First-principles data

crystal; space group; theory; result
monoclinic CsSb₂F₁₁; P2₁/c; r2SCAN; "cesium electric field gradient (Vzz) 4.45 ×10²¹ V/m²; Cs quadrupolar asymmetry parameter ηQ 0.48; Cs quadrupolar coupling constant CQ (absolute value) 0.369 MHz; highest Cs NQR frequency 0.077 MHz"
monoclinic Sr₃Hf₂ZrAs₆; C2/m; r2SCAN; "second-order elastic constant C11 136 GPa; second-order elastic constant C12 35.6 GPa; second-order elastic constant C13 46.7 GPa; second-order elastic constant C22 136 GPa; second-order elastic constant C23 47.0 GPa; second-order elastic constant C33 133 GPa"